Formula & Symmetry & measured & Functional & Result \\
\hline
BBO & No. 167 & BaB2O4 (phase not stated): bulk modulus = 60.6 GPa & r²SCAN & incompressibility 46 GPa \\
Cs2V4O9 & P42/m & - & r2SCAN+U & stiffness matrix element C$_{16}$ 6.6 GPa \\
SrAu$_2$Zn$_9$ & No. 141 & - & r²SCAN & ρλ along the worst axis 28.0 ×10⁻¹⁶ Ω m² \\
Ag$_5$Au$_4$Al & No. 2 & - & r²SCAN & calculated electronic band gap 0.00 eV \\
Ti$_5$Ta$_4$Nb$_2$ & No. 2 & - & r²SCAN & Ti 3d PDOS per atom integrated over occupied states 2.9; centre of gravity of the occupied Ti 3d states with respect to the Fermi energy -1.12 eV; Ta 5d PDOS per atom integrated over occupied states 4.1; centre of gravity of the occupied Ta 5d states with respect to the Fermi energy -1.69 eV; Nb 4d PDOS per atom integrated over occupied states 4.4; centre of gravity of the occupied Nb 4d states with respect to the Fermi energy -1.62 eV \\
NiPdPtCu & No. 119 & - & r²SCAN & Ni 3d PDOS per atom integrated over occupied states 8.7; centre of gravity of the occupied Ni 3d states with respect to the Fermi energy -2.14 eV; Pd 4d PDOS per atom integrated over occupied states 9.3; centre of gravity of the occupied Pd 4d states with respect to the Fermi energy -3.11 eV; Pt 5d PDOS per atom integrated over occupied states 9.1; centre of gravity of the occupied Pt 5d states with respect to the Fermi energy -3.30 eV \\
CH$_2$O$_2$·HF & No. 62 & - & r2SCAN+rVV10 & average electron effective mass 6.70 m_e \\
zero-dimensional perovskite tetracesium lead hexabromide & - & - & r2SCAN+rVV10 & stiffness matrix element C$_{11}$ 22.2 GPa; stiffness matrix element C$_{12}$ 9.3 GPa; stiffness matrix element C$_{13}$ 9.6 GPa; stiffness matrix element C$_{33}$ 27.9 GPa; stiffness matrix element C$_{44}$ 9.9 GPa; stiffness matrix element C$_{14}$ -0.3 GPa \\